First-principles data

Compound & Symmetry & System & Method & Volume [Å³/atom] \\
\hline
ordered W$_{0.5}$Mo$_{0.5}$S$_{1.5}$Se$_{0.5}$ & P3m1 & (0001) plane strained biaxially by -0.5% & PBE+D3(BJ) & 17.8 \\